Computed values

When the reaction O-H* + SnMe(NMe2)3 → O-SnMe(NMe2)2* + HNMe2 (first ligand exchange) on hydroxylated β-Ga2O3(010) with 5.8 terminal and 5.8 bridging OH/nm² (surface cell area 1.37 nm²) is calculated with r2SCAN+rVV10 (remark: not checked against measurements), the adsorption energy before reaction (negative if bound) is -1.23 eV, the reaction energy (from the separated reactants to the separated products) is -0.86 eV, the reaction energy (from the separated reactants to the separated products, at the best site found) is -1.81 eV, the reaction energy (from the separated reactants to the adsorbed products, before desorption) is -1.98 eV and the desorption energy of the gaseous product is 1.12 eV.